Computed values

At the r²SCAN level, Mg2CoPt9 (P4/mmm) shows an average volume of magnesium atoms by Bader partitioning of 4.9 Å^3, an average volume of cobalt atoms by Bader partitioning of 9.7 Å^3 and an average volume of platinum atoms by Bader partitioning of 17.7 Å^3.